Relaxed structures from a DFT study of interstitial O near the interface of amorphous HfO2 on amorphous InGaZn4O7

They can include metastable forms and reference structures, such as a clean host or a free molecule. Learned potentials proposed many of the starting structures, and made any amorphous part.

A periodic cell (Ga11Hf40In11O158Zn44, charge -1, net moment 1 μB), relaxed in r2SCAN:
264
Lattice="11 0 0 0 11 0 0 0 26.5684" pbc="T T T"
O 4.387 8.639 0.208
O 10.963 7.101 0.597
O 2.957 6.502 0.685
In 1.396 2.52 0.855
O 6.791 8.962 0.908
O 9.719 9.479 0.887
Zn 0.179 10.754 1.036
Zn 7.339 7.095 1.121
O 6.171 5.538 1.322
Zn 5.909 1.781 1.406
O 1.322 4.488 1.505
Zn 2.843 8.366 1.493
O 5.15 10.976 1.53
O 1.834 9.944 1.625
In 7.999 10.501 1.599
O 10.829 1.553 2.032
Zn 4.426 6.016 1.978
Zn 3.315 0.067 2.174
Zn 10.175 7.927 2.204
O 7.785 1.423 2.353
O 2.598 1.861 2.477
Zn 5.533 9.133 2.478
O 5.389 3.227 2.559
O 8.89 4.114 2.688
Zn 6.912 4.355 2.7
Ga 9.285 2.349 2.797
O 8.427 7.25 2.79
O 4.253 7.793 2.907
Zn 1.48 5.182 3.244
O 3.463 5.413 3.629
O 7.042 9.941 3.577
Zn 0.98 1.837 3.717
In 3.728 3.205 3.723
O 0.115 6.504 3.674
O 10.254 9.17 3.924
O 3.992 10.597 4.026
In 9.04 5.707 4.127
Zn 5.798 0.241 4.365
O 9.963 1.879 4.532
O 1.719 3.52 4.458
Zn 8.206 8.688 4.457
O 7.081 4.889 4.623
Ga 3.63 7.043 4.617
O 2.196 8.351 4.585
Zn 10.148 10.938 4.73
Ga 0.409 7.959 4.777
O 5.035 2.067 5.023
O 1.265 0.295 5.093
Ga 2.739 10.034 5.17
Zn 6.364 3.368 5.476
O 8.273 7.201 5.674
O 5.048 7.378 5.742
Zn 1.045 4.697 5.922
O 10.043 4.966 5.87
Zn 9.564 3.073 6.118
Zn 6.531 6.148 6.109
O 8.895 10.395 6.108
O 2.377 6.101 6.268
O 6.014 10.852 6.373
Ga 1.185 1.366 6.633
O 0.094 7.947 6.581
O 7.769 2.43 6.73
Zn 4.679 1.307 6.756
Zn 5.364 8.996 6.75
Ga 7.69 0.511 6.933
O 0.463 3.009 6.929
O 5.346 4.506 6.875
O 3.299 9.501 6.886
In 9.463 6.593 7.331
O 2.856 1.141 7.384
Zn 10.209 9.582 7.379
Zn 3.713 5.316 7.475
Zn 1.994 7.681 7.551
O 0.092 0.327 7.697
O 7.62 5.546 7.97
O 6.347 8.36 8.349
In 6.576 3.669 8.417
O 5.233 2.024 8.493
Ga 2.668 10.479 8.462
O 7.702 0.285 8.745
Zn 0.651 3.906 8.718
O 10.691 5.587 8.723
O 9.403 8.402 8.745
O 3.494 6.921 8.835
O 1.45 9.118 8.823
O 2.613 4.162 8.873
Zn 3.325 2.376 9.202
Ga 0.24 0.953 9.436
Zn 4.638 8.373 9.468
Zn 5.747 0.563 9.632
In 6.739 6.478 9.617
O 4.198 10.269 9.588
O 2.046 0.806 9.816
O 10.658 2.623 9.788
In 7.707 9.357 9.797
O 5.346 4.907 10.016
In 10.954 8.968 10.321
Zn 8.267 1.375 10.411
O 7.368 3.143 10.391
In 3.292 5.533 10.438
O 10.108 10.902 10.374
Ga 10.287 5.945 10.457
O 8.439 6.148 10.873
O 6.054 8.015 10.862
O 4.086 2.109 11.033
O 0.556 7.13 11.05
O 6.911 10.998 11.093
Zn 5.581 3.371 11.365
In 3.338 0.001 11.526
O 8.946 8.881 11.478
Zn 8.413 4.298 11.63
Zn 10.745 2.659 11.75
O 10.417 4.582 11.711
O 1.597 9.808 11.897
O 2.285 4.613 12.047
O 3.727 6.915 12.062
Zn 2.082 7.973 12.165
Zn 9.396 10.654 12.233
O 9.063 1.624 12.266
Zn 2.72 2.684 12.362
Zn 8.328 7.425 12.57
Ga 5.172 7.96 12.605
O 4.735 9.759 12.573
O 1.005 1.844 12.903
Zn 6.404 10.781 12.958
Zn 0.534 5.482 13.079
O 5.134 4.026 13.154
O 6.574 7.03 13.406
O 3.67 0.922 13.455
O 8.164 4.118 13.539
Zn 3.473 5.121 13.587
O 6.513 1.632 13.749
O 1.418 7.125 13.748
Zn 1.046 10.857 13.663
Ga 8.251 2.287 13.847
O 10.212 9.957 13.819
O 9.567 6.695 13.902
Zn 6.482 5.1 13.956
O 7.253 9.573 14.25
O 2.924 3.204 14.36
Zn 10.799 8.136 14.388
O 10.887 4.281 14.607
Zn 4.058 10.236 14.584
Hf 4.773 2.229 14.659
O 4.552 8.209 14.688
Hf 1.1 2.698 14.946
O 2.16 9.66 14.87
O 9.311 1.519 15.134
Hf 9.286 5.296 15.38
O 3.138 5.736 15.402
Hf 8.812 10.298 15.373
O 1.009 0.836 15.47
Hf 2.57 7.676 15.452
Hf 6.528 7.854 15.536
O 7.261 5.899 15.599
O 4.761 0.668 15.989
O 5.061 3.741 16.024
O 8.202 3.763 16.196
O 0.683 7.618 16.18
O 8.471 8.35 16.182
O 7.501 0.447 16.442
O 10.444 9.805 16.43
O 1.718 3.376 16.755
Hf 1.428 10.378 16.865
O 5.375 6.599 16.994
O 5.88 9.112 17.007
Hf 3.329 4.623 17.104
Hf 8.653 2.042 17.176
O 9.777 5.998 17.208
O 2.931 8.824 17.17
Hf 6.564 4.722 17.345
Hf 10.188 8.02 17.496
Hf 5.858 0.074 17.636
O 2.132 0.877 17.875
O 10.162 0.937 17.869
O 10.157 3.45 18.239
Hf 4.468 7.927 18.196
O 7.216 2.921 18.329
O 2.968 6.256 18.263
O 4.849 4.272 18.47
Hf 0.896 2.341 18.553
O 0.434 9.473 18.613
O 7.594 5.802 18.706
O 7.595 0.373 18.893
O 8.888 8.773 18.967
O 4.749 9.895 18.963
O 2.308 3.851 19.137
O 5.124 1.487 19.2
Hf 9.416 5.098 19.227
O 0.355 6.957 19.327
Hf 9.59 10.754 19.48
O 0.537 0.78 19.809
O 5.661 7.488 19.837
Hf 4.175 3.233 20.055
Hf 1.837 5.689 20.092
Hf 7.183 1.971 20.258
Hf 7.671 7.862 20.315
Hf 1.065 8.727 20.37
O 8.501 3.728 20.497
Hf 4.34 10.966 20.548
O 2.795 7.548 20.576
O 2.423 10.223 20.588
O 9.039 1.217 20.728
O 0.684 2.528 20.734
O 10.83 4.837 20.781
O 8.922 6.508 20.906
O 3.254 1.657 21.089
O 5.859 3.369 21.112
O 3.575 4.988 21.134
O 10.768 10.113 21.147
O 6.16 0.515 21.408
O 8.242 9.578 21.364
Hf 1.486 0.714 21.695
Hf 9.888 2.824 21.671
Hf 4.691 7.391 21.66
O 4.702 9.451 21.904
O 10.933 7.9 22.142
O 6.679 7.962 22.214
O 1.453 5.953 22.307
Hf 10.174 5.949 22.461
O 7.869 2.484 22.707
O 5.651 5.838 22.662
Hf 6.554 10.057 22.742
O 10.83 1.201 22.893
Hf 6.572 4.055 22.937
Hf 9.815 9.777 22.902
O 1.623 9.677 23.002
O 1.847 3.388 23.123
Hf 3.091 4.791 23.149
O 10.323 3.986 23.282
O 8.226 5.489 23.357
O 3.567 7.277 23.364
Hf 1.525 7.682 23.502
O 4.683 3.468 23.648
O 8.264 10.852 23.638
O 2.322 1.016 23.735
O 8.826 8.188 23.814
Hf 7.071 7.04 24.112
O 5.73 0.563 24.231
Hf 0.603 2.468 24.464
O 6.001 8.848 24.549
O 10.976 6.678 24.559
Hf 7.76 1.507 24.693
Hf 4.032 1.889 24.832
O 10.769 9.62 24.762
O 2.5 5.698 24.901
Hf 1.828 10.436 24.943
O 7.234 3.613 24.976
Zn 9.183 4.104 24.964
O 9.563 2.07 25.102
O 5.573 6.103 25.281
O 2.168 8.433 25.305
Hf 3.921 7.213 25.499
O 3.651 0.007 25.726
O 2.429 2.856 25.663
Hf 9.846 8.05 25.688
O 0.034 4.046 25.818
O 8.185 6.938 25.926
O 0.814 0.846 26.046
Hf 5.546 10.192 26.072
O 5.16 2.57 26.336
Zn 5.912 4.385 26.258
O 7.266 0.406 26.361
Hf 1.115 5.642 26.421

A periodic cell (Ga11Hf40In11O158Zn44), relaxed in r2SCAN:
264
Lattice="11 0 0 0 11 0 0 0 26.5684" pbc="T T T"
O 4.434 8.604 0.145
O 2.972 6.462 0.639
O 10.992 7.117 0.624
In 1.378 2.538 0.883
O 6.798 8.932 0.927
O 9.72 9.477 0.909
Zn 0.112 10.803 1.034
Zn 7.363 7.07 1.117
O 1.907 10.016 1.168
O 6.166 5.539 1.315
Zn 2.858 8.369 1.399
Zn 5.913 1.777 1.483
O 1.247 4.504 1.483
O 5.203 10.956 1.538
In 7.99 10.459 1.662
O 10.797 1.551 2.043
Zn 4.407 5.991 1.968
Zn 3.327 0.071 2.075
Zn 10.154 7.891 2.223
O 7.769 1.402 2.367
O 2.573 1.833 2.478
O 5.328 3.256 2.541
Zn 5.527 9.091 2.497
O 8.853 4.101 2.702
Zn 6.874 4.359 2.716
Ga 9.254 2.343 2.834
O 8.407 7.236 2.8
O 4.186 7.794 2.855
Zn 1.442 5.18 3.228
O 3.426 5.409 3.609
O 7.009 9.912 3.603
Zn 0.954 1.826 3.735
In 3.692 3.199 3.738
O 0.081 6.491 3.689
O 10.242 9.168 3.925
O 3.929 10.583 3.958
In 9.003 5.698 4.146
Zn 5.735 0.211 4.362
O 1.683 3.519 4.441
O 2.156 8.356 4.548
Zn 8.192 8.706 4.532
O 9.94 1.863 4.55
O 7.044 4.873 4.631
Ga 3.582 7.037 4.6
Ga 0.378 7.944 4.791
Zn 10.131 10.925 4.76
O 5.002 2.051 5.013
O 1.238 0.288 5.096
Ga 2.714 10.028 5.156
Zn 6.338 3.349 5.492
O 8.241 7.182 5.693
O 5.023 7.382 5.69
Zn 1.014 4.693 5.919
O 10.012 4.952 5.881
Zn 9.536 3.061 6.143
Zn 6.488 6.137 6.112
O 8.854 10.349 6.104
O 2.353 6.099 6.247
O 5.975 10.834 6.36
Ga 1.153 1.355 6.645
O 0.064 7.929 6.59
O 7.74 2.403 6.726
Zn 5.333 8.973 6.748
Zn 4.652 1.297 6.757
Ga 7.655 0.483 6.932
O 0.444 3.004 6.93
O 5.318 4.499 6.875
O 3.272 9.491 6.867
O 2.827 1.125 7.38
In 9.433 6.572 7.35
Zn 10.187 9.563 7.399
Zn 3.676 5.299 7.47
Zn 1.958 7.662 7.559
O 0.034 0.329 7.693
O 7.596 5.52 7.98
O 6.321 8.334 8.338
In 6.548 3.655 8.428
O 5.206 2.011 8.487
Ga 2.643 10.463 8.456
O 7.67 0.259 8.742
Zn 0.624 3.888 8.729
O 10.675 5.575 8.735
O 3.457 6.909 8.829
O 9.376 8.384 8.76
O 1.406 9.116 8.808
O 2.587 4.15 8.862
Zn 3.296 2.363 9.199
Ga 0.204 0.935 9.44
Zn 4.615 8.356 9.454
Zn 5.728 0.544 9.619
In 6.719 6.459 9.625
O 4.172 10.253 9.575
O 2.012 0.786 9.809
O 10.636 2.607 9.806
In 7.683 9.339 9.809
O 5.322 4.892 10.018
In 10.932 8.955 10.336
Zn 8.248 1.352 10.443
O 7.346 3.116 10.401
In 3.264 5.519 10.435
O 10.07 10.889 10.385
Ga 10.268 5.921 10.471
O 8.416 6.122 10.884
O 6.028 8.007 10.852
O 4.054 2.096 11.023
O 0.527 7.115 11.072
O 6.885 10.986 11.09
Zn 5.554 3.351 11.363
O 8.927 8.861 11.501
In 3.307 10.992 11.514
Zn 8.392 4.266 11.644
O 10.395 4.558 11.725
Zn 10.722 2.633 11.771
O 1.568 9.792 11.898
O 2.261 4.597 12.04
O 3.699 6.901 12.072
Zn 2.048 7.953 12.192
O 9.05 1.593 12.321
Zn 9.377 10.626 12.258
Zn 2.702 2.681 12.37
Zn 8.32 7.383 12.578
Ga 5.147 7.957 12.591
O 4.702 9.754 12.563
O 0.993 1.821 12.926
Zn 6.372 10.787 12.95
Zn 0.462 5.49 13.114
O 5.108 4.011 13.152
O 3.677 0.94 13.437
O 6.544 7.021 13.395
O 8.143 4.095 13.552
Zn 3.439 5.139 13.563
Zn 1.034 10.841 13.677
O 6.515 1.621 13.771
O 1.386 7.116 13.789
Ga 8.254 2.276 13.916
Zn 6.466 5.087 13.947
O 9.558 6.635 13.913
O 10.202 9.945 13.86
O 7.202 9.572 14.237
O 2.9 3.209 14.384
Zn 10.741 8.107 14.4
Hf 4.765 2.245 14.633
O 10.869 4.264 14.629
Zn 4.042 10.251 14.565
O 4.522 8.217 14.691
Hf 1.068 2.68 14.947
O 2.168 9.683 14.864
O 9.351 1.564 15.221
Hf 9.25 5.24 15.422
O 3.128 5.755 15.381
Hf 8.779 10.29 15.375
O 0.991 0.829 15.512
Hf 2.571 7.711 15.456
Hf 6.531 7.871 15.498
O 7.246 5.911 15.583
O 4.717 0.697 15.997
O 5.069 3.756 16.014
O 8.466 8.357 16.125
O 8.072 3.727 16.219
O 0.662 7.839 16.189
O 7.474 0.479 16.404
O 10.313 9.94 16.582
O 1.723 3.356 16.764
Hf 1.353 10.376 16.895
Hf 3.341 4.586 17.031
O 5.38 6.621 16.988
O 5.865 9.129 16.972
O 9.762 6.046 17.17
O 2.904 8.848 17.203
Hf 8.668 2.026 17.269
Hf 6.535 4.808 17.33
Hf 5.841 0.083 17.572
Hf 10.194 8.009 17.55
O 1.993 0.852 17.986
O 10.141 3.502 17.994
O 10.185 1.047 18.192
O 2.97 6.237 18.162
Hf 4.457 7.955 18.184
O 4.861 4.265 18.444
Hf 0.843 2.415 18.528
O 7.517 3.234 18.573
O 7.57 5.93 18.708
O 0.335 9.651 18.699
O 7.629 0.577 18.806
O 8.777 8.797 18.902
O 4.788 9.918 18.94
O 5.18 1.542 19.184
O 2.321 3.824 19.161
O 0.553 7.231 19.184
Hf 9.161 4.78 19.271
Hf 9.511 10.659 19.545
O 5.643 7.491 19.813
Hf 1.883 5.767 19.934
Hf 4.164 3.251 20.049
Hf 7.662 7.754 20.232
O 0.81 1.416 20.336
Hf 7.197 2.017 20.335
Hf 1.128 8.802 20.341
O 10.953 5.087 20.373
Hf 4.435 0.003 20.524
O 2.888 7.613 20.49
O 0.177 2.708 20.632
O 2.494 10.297 20.552
O 8.979 1.101 20.848
O 8.916 6.424 20.825
O 8.592 3.694 20.876
O 5.863 3.448 21.095
O 3.579 5.028 21.076
O 10.871 10.234 21.136
O 3.417 1.658 21.241
O 8.344 9.524 21.318
O 6.255 0.46 21.354
Hf 4.693 7.458 21.638
O 4.751 9.495 21.916
Hf 1.756 0.556 21.968
O 10.963 7.942 22.117
Hf 9.596 2.415 22.236
Hf 10.325 5.843 22.178
O 6.729 7.949 22.16
O 1.469 5.975 22.251
O 5.617 5.868 22.624
O 7.582 2.353 22.723
Hf 6.665 10.017 22.707
Hf 6.556 4.133 22.925
Hf 9.884 9.794 22.892
O 0.029 1.079 22.956
O 1.984 3.34 23.105
O 10.499 4.04 23.092
Hf 3.151 4.833 23.08
O 1.762 9.703 23.082
O 8.266 5.484 23.346
O 3.556 7.277 23.338
Hf 1.511 7.678 23.525
O 8.338 10.937 23.575
O 4.725 3.523 23.699
O 2.417 1.001 23.903
O 8.818 8.292 23.857
Hf 7.144 7.062 24.1
O 5.791 0.569 24.237
Hf 0.736 2.52 24.459
O 6.072 8.866 24.508
O 9.542 2.205 24.551
O 0.009 6.697 24.614
Hf 7.642 1.52 24.742
Zn 9.241 4.271 24.808
O 2.497 5.682 24.846
O 10.848 9.603 24.76
Hf 4.099 1.93 24.883
O 7.311 3.638 24.971
O 5.63 6.101 25.238
Hf 1.893 10.415 25.155
O 2.198 8.388 25.331
Hf 3.947 7.163 25.463
O 2.506 2.889 25.738
O 0.03 4.038 25.748
Hf 9.873 8.066 25.701
O 3.75 0.043 25.796
O 8.224 6.92 25.921
O 0.755 0.932 26.033
Hf 5.612 10.156 26.076
O 5.351 2.522 26.322
Zn 6.013 4.403 26.254
O 7.386 0.329 26.351
Hf 1.115 5.663 26.387

A periodic cell (Ga11Hf40In11O158Zn44), relaxed in r2SCAN:
264
Lattice="11 0 0 0 11 0 0 0 26.5684" pbc="T T T"
O 4.374 8.619 0.202
O 10.95 7.121 0.536
O 2.956 6.482 0.69
O 9.721 9.497 0.843
In 1.452 2.501 0.859
O 6.757 8.971 0.949
Zn 7.345 7.114 1.114
Zn 0.174 10.77 1.059
O 6.18 5.551 1.303
Zn 5.899 1.808 1.448
O 1.281 4.469 1.485
Zn 2.861 8.354 1.523
O 1.859 9.949 1.542
O 5.17 10.994 1.54
In 7.995 10.51 1.578
O 10.852 1.561 2.027
Zn 4.439 6.008 1.996
Zn 3.325 0.059 2.174
Zn 10.163 7.925 2.171
O 7.803 1.448 2.28
O 2.623 1.858 2.485
O 5.39 3.263 2.581
Zn 5.548 9.133 2.556
O 8.901 4.124 2.681
Zn 6.927 4.375 2.698
Ga 9.297 2.359 2.782
O 8.428 7.255 2.775
O 4.256 7.785 2.918
Zn 1.472 5.17 3.232
O 3.452 5.41 3.624
O 0.119 6.513 3.634
O 7.067 9.971 3.587
Zn 0.984 1.837 3.725
In 3.735 3.212 3.753
O 10.267 9.181 3.892
O 4.006 10.571 4.012
In 9.044 5.721 4.124
Zn 5.801 0.246 4.384
O 1.715 3.523 4.449
O 9.958 1.874 4.518
Zn 8.23 8.729 4.507
O 7.091 4.882 4.625
Ga 3.621 7.024 4.646
O 2.199 8.351 4.583
Zn 10.16 10.936 4.735
Ga 0.407 7.96 4.751
O 5.039 2.058 5.03
O 1.274 0.294 5.095
Ga 2.751 10.031 5.173
Zn 6.38 3.358 5.48
O 8.28 7.199 5.673
O 5.063 7.373 5.738
Zn 1.056 4.697 5.928
O 10.056 4.967 5.858
Zn 9.57 3.074 6.112
Zn 6.536 6.135 6.108
O 8.903 10.352 6.098
O 2.408 6.095 6.258
O 6.027 10.845 6.378
Ga 1.178 1.363 6.645
O 0.089 7.917 6.553
O 7.779 2.412 6.722
Zn 4.684 1.299 6.768
Zn 5.39 8.985 6.753
Ga 7.714 0.493 6.926
O 0.47 3.017 6.93
O 5.339 4.486 6.877
O 3.336 9.496 6.878
In 9.472 6.574 7.333
O 2.853 1.127 7.372
Zn 10.257 9.559 7.387
Zn 3.71 5.291 7.512
Zn 2.006 7.67 7.523
O 0.038 0.355 7.685
O 7.619 5.52 7.951
In 6.563 3.646 8.422
O 6.374 8.354 8.367
Ga 2.678 10.47 8.449
O 5.219 2.006 8.508
O 7.709 0.273 8.737
Zn 0.638 3.882 8.74
O 10.678 5.566 8.745
O 1.411 9.132 8.723
O 9.428 8.379 8.757
O 2.601 4.169 8.892
O 3.482 6.921 8.852
Zn 3.306 2.376 9.226
Ga 0.226 0.913 9.446
Zn 4.655 8.359 9.452
Zn 5.757 0.533 9.619
In 6.737 6.447 9.594
O 4.196 10.245 9.588
O 2.042 0.785 9.797
O 10.687 2.59 9.833
In 7.763 9.348 9.806
O 5.315 4.908 10.028
In 0.01 8.93 10.309
Zn 8.264 1.351 10.394
O 7.343 3.122 10.395
O 10.086 10.846 10.367
In 3.251 5.558 10.471
Ga 10.302 5.926 10.489
O 8.433 6.12 10.867
O 6.041 7.944 10.868
O 4.047 2.102 11.046
O 0.589 7.093 11.08
O 6.909 10.95 11.081
Zn 5.54 3.363 11.37
O 8.95 8.857 11.542
In 3.344 10.962 11.515
Zn 8.41 4.262 11.613
O 10.406 4.537 11.721
O 1.525 9.799 11.733
Zn 10.773 2.61 11.8
O 2.291 4.556 12.063
O 9.06 1.59 12.214
O 3.651 6.9 12.18
Zn 9.442 10.623 12.274
Zn 2.699 2.62 12.443
Zn 2.018 8.026 12.391
Zn 8.259 7.357 12.524
Ga 5.161 7.909 12.56
O 4.758 9.704 12.577
Zn 6.397 10.755 12.945
O 0.97 1.783 13.034
Zn 0.635 5.323 13.062
O 5.146 4.039 13.172
O 3.731 0.918 13.419
O 8.166 4.086 13.543
O 6.527 7.029 13.469
Zn 3.474 5.099 13.607
Zn 1.071 10.765 13.575
O 6.466 1.623 13.676
Ga 8.202 2.234 13.77
O 9.447 6.612 13.887
O 1.225 6.993 13.893
O 10.195 9.957 13.959
Zn 6.48 5.07 14.06
O 2.364 9.344 14.158
Zn 10.617 8.079 14.294
O 2.94 3.18 14.404
O 7.184 9.622 14.374
O 10.991 4.173 14.601
Zn 4.087 10.256 14.555
Hf 4.77 2.264 14.656
O 4.589 8.23 14.889
O 9.282 1.381 14.961
Hf 1.103 2.531 15.126
Hf 9.334 5.153 15.27
O 1.393 0.481 15.417
O 3.164 5.859 15.376
Hf 2.551 7.808 15.362
Hf 8.745 10.369 15.451
Hf 6.546 7.85 15.55
O 7.343 5.896 15.679
O 4.696 0.703 15.996
O 5.223 3.833 16.009
O 8.258 3.655 16.146
O 0.51 8.424 16.143
O 8.671 8.394 16.136
O 7.416 0.634 16.392
O 10.935 2.184 16.721
O 2.141 3.394 16.822
O 5.376 6.584 17.021
O 6.002 9.139 17.049
Hf 1.235 10.371 17.042
Hf 8.878 1.973 17.077
Hf 3.547 4.831 17.077
O 9.906 5.934 17.108
O 2.854 8.995 17.069
O 9.847 10.796 17.254
Hf 6.698 4.662 17.38
Hf 10.119 7.879 17.519
Hf 5.843 0.148 17.595
Hf 4.471 8.009 18.118
O 1.886 0.769 18.227
O 7.376 2.936 18.332
O 10.147 3.706 18.328
O 2.981 6.403 18.294
Hf 1.065 2.515 18.434
O 4.965 4.332 18.509
O 0.24 9.357 18.688
O 7.649 5.928 18.804
O 8.7 8.557 18.847
O 7.57 0.34 18.888
O 4.671 9.963 18.877
O 9.948 2.384 18.957
O 5.133 1.56 19.161
O 2.357 3.947 19.278
O 0.207 6.83 19.316
Hf 9.465 5.302 19.432
Hf 9.3 10.472 19.522
O 5.551 7.527 19.809
Hf 4.235 3.299 20.09
Hf 1.818 5.727 20.166
Hf 7.255 2.034 20.259
Hf 7.585 7.711 20.297
Hf 1.069 8.843 20.442
Hf 4.365 0.018 20.498
O 0.786 2.071 20.543
O 2.396 10.358 20.521
O 8.575 3.793 20.592
O 2.687 7.604 20.72
O 9.019 1.114 20.765
O 10.953 4.726 20.809
O 10.878 10.398 21.048
O 5.916 3.413 21.119
O 8.929 6.494 21.08
O 8.439 9.469 21.138
O 3.402 1.707 21.178
O 3.627 5.103 21.21
O 6.202 0.492 21.334
Hf 10.088 2.725 21.482
Hf 4.672 7.389 21.672
Hf 1.622 0.763 21.825
O 4.622 9.496 21.881
O 10.976 8 22.064
O 6.665 8.106 22.171
O 1.418 5.937 22.359
O 5.847 5.918 22.581
Hf 10.212 5.885 22.59
O 7.798 2.445 22.703
Hf 9.855 9.845 22.809
Hf 6.406 10.139 22.799
O 10.864 1.2 22.91
O 1.808 3.304 23.002
Hf 6.609 4.058 22.978
O 1.693 9.722 22.973
O 10.312 3.897 23.192
Hf 3.022 4.734 23.174
O 3.597 7.243 23.38
O 8.296 5.456 23.532
Hf 1.57 7.729 23.453
O 8.232 10.823 23.511
O 4.676 3.515 23.655
O 8.867 8.21 23.731
O 2.364 1.019 23.786
Hf 7.098 7.104 24.064
O 5.689 0.572 24.201
Hf 0.561 2.485 24.466
O 10.983 6.719 24.48
Hf 7.792 1.486 24.639
O 5.972 8.862 24.552
O 10.785 9.668 24.681
Hf 4.048 1.921 24.869
Zn 9.152 4.102 24.937
O 2.492 5.676 24.906
O 7.206 3.539 24.996
Hf 1.848 10.443 24.982
O 9.571 2.054 25.103
O 5.6 6.099 25.225
O 2.176 8.428 25.271
Hf 3.93 7.175 25.51
O 2.403 2.912 25.618
Hf 9.854 8.109 25.635
O 10.991 4.106 25.738
O 3.658 0.042 25.77
O 8.166 7.074 25.9
O 0.825 0.867 26.05
Hf 5.533 10.177 26.121
O 7.28 0.349 26.286
Zn 5.924 4.399 26.258
O 5.124 2.595 26.382
Hf 1.106 5.641 26.428
